(010)-oriented Al6AsP4Sb surface (Cm, no. 8), film thickness 6.0 Å by DFT-PBEsol → nearest-neighbor distance averaged over all atoms 2.378 Å, film thickness measured between the outermost atomic centers 4.358 Å, shortest interatomic contact 2.332 Å